Simulation summary

CuBa$_3$Si$_2$ (Pnma, No. 62) by DFT (r2SCAN) => Ba 5d projected DOS at the Fermi level (states/eV per Ba atom) 0.35, Cu 3d projected DOS at the Fermi level (states/eV per Cu atom) 0.22, Si 3p projected DOS at the Fermi level (states/eV per Si atom) 0.97
AlCdAgTe$_3$ (Cm, No. 8) by r²SCAN + spin-orbit coupling => valence-band spin splitting 2 meV, valence-band spin-splitting strength α$_v$ 0.23 eV Å, spin splitting of the conduction band 1 meV, conduction band spin splitting parameter α$_c$ 0.16 eV Å
Pd$_2$SrSi$_2$ (I4/mmm, No. 139) by DFT (r2SCAN) => average QTAIM charge of Sr 1.39 e, average QTAIM charge of Pd -0.75 e, average QTAIM charge of Si 0.06 e
SnPbLi$_2$Br$_6$ (R3, No. 146) by r²SCAN+rVV10 shifted to the HSE06 gap => static refractive index n(0) 2.13, electronic part of the relative permittivity (ε$_{el}$) 4.55, n at 589 nm 2.23, long-wavelength birefringence 0.039, birefringence Δn at 589 nm 0.049, Abbe number V$_d$ 15
MoK$_2$H$_7$ (C2/c, No. 15) by DFT (r2SCAN) => average QTAIM charge of K 0.81 e, average QTAIM charge of Mo 1.42 e, average QTAIM charge of H -0.43 e
BiAu$_4$ (Imma, No. 74) by DFT (r2SCAN) => worst-axis resistivity scaling figure of merit ρ$_0$ × λ 31.2 ×10⁻¹⁶ Ω m²
AgCu$_5$Y$_6$ (Cmmm, No. 65) by DFT (r2SCAN) => number of 4d electrons per yttrium atom in filled states 2.2, centre of gravity of the occupied Y 4d states with respect to the Fermi energy -1.95 eV, number of 3d electrons per copper atom in filled states 9.7, centre of gravity of the occupied Cu 3d states with respect to the Fermi energy -3.12 eV, number of 4d electrons per silver atom in filled states 9.7, centre of gravity of the occupied Ag 4d states with respect to the Fermi energy -5.48 eV
RbAmC$_2$O$_6$ (C2/c, No. 15) by DFT (r2SCAN) => conduction-band density-of-states effective mass 9.6 m₀, effective density of states in the conduction band at 300 K 7.5e+20 cm⁻³, spacing of the two lowest conduction bands in the spin channel of the CBM 0.00 eV, spin splitting between the conduction band edges 2.50 eV, effective mass of a hole (m*$_h$) 6.5 m₀, hole density-of-states effective mass 5.1 m₀
URb$_2$OCl$_5$ (I4mm, No. 107) by r²SCAN+U => U local moment 0.79 μ_B, O local moment -0.06 μ_B
ScCuAu (I4mm) by DFT (r2SCAN) => volume 16.6 Å³ per atom
Ca$_3$PBr$_3$ (P2$_1$/m, No. 11) by hybrid DFT (HSE06) => calculated smallest direct band-gap energy E$_g$,dir 2.59 eV, calculated E$_g$^SOC 2.58 eV
Pd$_3$La$_2$Sb (P6$_3$/mmc, No. 194) by DFT (r2SCAN) => La 5d projected DOS at the Fermi level (states/eV per La atom) 0.26, La 4f projected DOS at the Fermi level (states/eV per La atom) 0.033, Pd 4d projected DOS at the Fermi level (states/eV per Pd atom) 0.19, Sb 5s projected DOS at the Fermi level (states/eV per Sb atom) 0.005, Sb 5p projected DOS at the Fermi level (states/eV per Sb atom) 0.13
SnSc$_5$ (Cmmm, No. 65) by DFT (r2SCAN) => modulus of rigidity 39.5 GPa, modulus of elasticity in tension 98.4 GPa, Poisson's ratio σ 0.25, density 4.01 g/cm3, bulk modulus −V(∂P/∂V) 64.7 GPa, universal anisotropy 0.84
TlRhBr6 (C2/m) by r²SCAN+rVV10 => average QTAIM charge of Tl 1.09 e, average QTAIM charge of Rh 0.73 e, average QTAIM charge of Br -0.30 e
Pr3Si2O8Cl (C2/c) by DFT (r2SCAN) => energy spacing of the two uppermost valence bands 0.01 eV
BiPd$_{12}$Hf$_3$ (P4/mmm, No. 123) by DFT (r2SCAN) => interband contribution to ε$_2$ at 3 eV 22, interband contribution to ε$_2$ at 5 eV 7.8